DFT (LDA) gives rhombohedral Al$_4$C$_2$Ge (R3m, rhombohedral) (pressure: 8 GPa) a calculated energy gap of 0.0 eV. HSE06@PBE predicts that monoclinic ordered WS$_{1.25}$Se$_{0.75}$ (Pm, monoclinic) ((001) in-plane biaxial strain of +2%) has a calculated energy gap of 1.1 eV.